The (100) surface of Cd4MnS4Se in I-4 (4.6 Å film) was studied in r2SCAN meta-GGA, where its maximum spin magnetic moment on a single atom equals 4.270 μB.
In substituting for Mo (site 1 of 2) in β-MgMoO4 in C2/m (1 in 4) was studied in DFT (PBEsol) (remark: doubtful), where its maximum spin magnetic moment on a single atom equals 0.753 μB.
An isolated sheet of MnGeCl4 in C2/m (1L) was studied in HSE06 hybrid DFT, where its maximum spin magnetic moment on a single atom equals 4.614 μB.
Within DFT (PBEsol), the (100) face of GdFeO3-type BiMnO3 (t_film = 5.6 Å) is found to have a maximum spin magnetic moment on a single atom of 3.152 μB.